DFT results

Formula	Space group	Case	Method	Remark	Shortest interatomic contact [Å]
zirconium tantalum carbide ZrTa3C4	P21/m, monoclinic	-	DFT (PBE)	-	2.220
tetragonal scheelite BiVO4	I41/a	(001) surface, 8.7 Å film	r2SCAN meta-GGA	doubtful	1.675
SnSi4C2Ge3	Cm, monoclinic	-	DFT (PBEsol)	-	1.887
PtPdGeSi	P21/m, monoclinic	-	DFT (PBEsol)	-	2.410